{"formula": "amorphous HfO2 with 6.7 OH per nm²", "case": "reaction C4H11O3Si* + H* → Si(nBu)(OH)3 at a full inhibitor layer of butyltrihydroxysilane (bound by Si(nBu)(OH)3 + OH* → SiC4H11O3* + H2O; 4.2 per nm²), 1.19 nm² cell", "xc": "transition-state theory on ωB97M-V//r²SCAN+rVV10", "remark": "r2SCAN+rVV10 missed its lab check on layers' densities and losses; one patch of a glass that a learned potential made; the reference surface relaxed to a lower form", "Arrhenius activation energy of the forward reaction (250 °C) [eV]": 0.85, "log10 of the rate constant of the forward reaction in s⁻¹ (250 °C)": 5.0, "log10 of the reverse rate constant in s⁻¹ (250 °C)": 8.0, "Arrhenius activation energy of desorption of the gaseous product (250 °C) [eV]": 2.29, "log10 of the rate constant of desorption of the gaseous product in s⁻¹ (250 °C)": -0.6}
{"formula": "pristine W(110)", "case": "reaction C4H9S* + H2O → BuSH + OH* at a full inhibitor layer of butanethiol (bound by BuSH → C4H9S* + ½ H2; 6.1 per nm²), in-plane cell area 1.48 nm²", "xc": "rev-vdW-DF2//r²SCAN+rVV10", "remark": "r2SCAN+rVV10 missed its lab check on layers' densities and losses; includes a rearrangement of the surface", "activation barrier (from the adsorbed state) [eV]": 0.44}
{"formula": "clean TiN (100) facet", "case": "dicarbonyl(methylcyclopentadienyl)(nitrosyl)molybdenum adsorbed on a full inhibitor layer of aniline (bound by aniline → C6H6N* + ½ H2; 4.5 per nm²), less one molecule per cell,, in-plane cell area 1.78 nm²", "xc": "rev-vdW-DF2//r²SCAN+rVV10", "remark": "not checked against measurements; its electronic state is in doubt", "molecular adsorption energy (negative if bound) [eV]": -0.66}
{"formula": "pristine Ru(0001)", "case": "reaction Mn(EtCp)2 → C14H17Mn* + H* (by C-H scission; Mn(EtCp)2 = bis(ethylcyclopentadienyl)manganese), 1.01 nm² slab cell, gas phase at 10 Pa", "xc": "transition-state theory on rev-vdW-DF2//r²SCAN+rVV10", "remark": "this method missed its lab check on sticking probabilities; crowded by its periodic images; the adsorbed molecule has a nearly broken bond", "Arrhenius activation energy of the reaction from the adsorbed state (250 °C) [eV]": 0.19, "log10 of the rate constant of the reaction from the adsorbed state in s⁻¹ (250 °C)": 11.2}
{"formula": "amorphous Al₂O₃ (7.2 OH per nm²) after chemisorption of cyclopentadienylcobalt dicarbonyl as O-Co(CO)₂* at O-H* sites with release of CpH", "case": "H2 adsorbed, in-plane cell area 1.11 nm²", "xc": "transition-state theory on HSE06-D3(BJ)//r²SCAN+rVV10", "remark": "not checked against measurements; one patch of a glass that a learned potential made; the slab has a lower form", "log10 of the rate constant of molecular desorption in s⁻¹ (450 °C)": 13.2}
{"formula": "a-SiO₂ (4.1 OH/nm²)", "case": "reaction [C7H5O2]* + HfCl4 → Cl* + [C7H5O2]HfCl3 at a full inhibitor layer of benzoic acid (bound by PhCOOH + OH* → C7H5O2* + H2O; 3.4 per nm²), in-plane cell area 1.45 nm²", "xc": "r²SCAN+rVV10", "remark": "an unconfirmed saddle; one patch of a glass that a learned potential made; the slab has a lower form", "Bader charge of the reacting Si atom at the transition state [e]": 3.27, "Bader charge of the reacting O atom at the transition state [e]": -1.35, "Bader charge of the reacting Hf atom at the transition state [e]": 2.49, "Bader charge of the reacting Cl atom at the transition state [e]": -0.69}
{"formula": "pristine Cu(111)", "case": "HfCl4 adsorbed on a full inhibitor layer of CF3C2H4SH (bound by CF3C2H4SH → C3H4SF3* + ½ H2; 6.1 per nm²), 1.48 nm² slab cell, gas phase at 10 Pa", "xc": "transition-state theory on rev-vdW-DF2//r²SCAN+rVV10", "remark": "not checked against measurements; with estimated vibrations", "log10 of the equilibrium fractional coverage by the intact molecule, ignoring reactions (250 °C)": -10.6}
{"formula": "pristine Mo(110)", "case": "reaction Mo(CO)6 → Mo(CO)5* + CO* at a full inhibitor layer of 3-hexyne (bound by hexyne → C6H9* + ½ H2; 3.3 per nm²), in-plane cell area 1.54 nm²", "xc": "r²SCAN+rVV10", "remark": "not checked against measurements", "reaction energy (from the separated reactants to the adsorbed products) [eV]": -0.82}